Computed values

DFT-PBEsol run on tetragonal W4C3 in #139, point defect P_C (site 2 of 2), 1 in 15 finished: density of states within about 0.4 eV of the Fermi level = 0.427 states/eV per atom
vdW-DF2 run on Ti2Co in Fd-3m, Mg substituting for Ti (6-fold site), 1 in 16 finished: density of states within about 0.4 eV of the Fermi level = 1.290 states/eV per atom
SOGGA run on tetragonal MgLaZnIn2 in #119, point defect V_Zn[0], 25-atom cell finished: density of states within about 0.4 eV of the Fermi level = 0.470 states/eV per atom
DFT-PBEsol run on tetragonal TiNbCo5Al in #123, point defect V_Ti[0], 32-atom cell finished: density of states within about 0.4 eV of the Fermi level = 0.822 states/eV per atom, spin polarisation near the Fermi level = -32.82 %, net spin moment of the cell = 6.051 μB, largest spin moment on one atom = 0.877 μB
DFT-PBEsol run on tetragonal MnZnGa2 in #123, point defect Al_Zn, 1 in 8 finished: density of states within about 0.4 eV of the Fermi level = 0.354 states/eV per atom, net spin moment of the cell = 0.001 μB, largest spin moment on one atom = 2.963 μB
DFT-r2SCAN run on monoclinic Zr2TiPtSi4 in #6, point defect V_Zr[0] (15-fold site), 32-atom cell finished: density of states within about 0.4 eV of the Fermi level = 0.486 states/eV per atom
r2SCAN+SOC run on rhombohedral LiIrBi2O6 in #146 finished: density of states within about 0.4 eV of the Fermi level = 0.371 states/eV per atom
DFT-r2SCAN run on monoclinic MgLaNi2As2 in #12, point defect Pb_Mg, 1 in 4 finished: density of states within about 0.4 eV of the Fermi level = 0.522 states/eV per atom
DFT-PBEsol run on orthorhombic Mg3Ga in #59 (remark: doubtful) finished: density of states within about 0.4 eV of the Fermi level = 0.406 states/eV per atom
N12 run on cubic InGa4Bi in #216, point defect Tl_Ga, 6.25% Tl finished: density of states within about 0.4 eV of the Fermi level = 0.437 states/eV per atom
DFT-HSE06 run on tetragonal Hf4NbN5 in #87 finished: density of states within about 0.4 eV of the Fermi level = 0.208 states/eV per atom
DFT (LDA) run on triclinic Y6Ge2As3Se in #2 finished: density of states within about 0.4 eV of the Fermi level = 0.372 states/eV per atom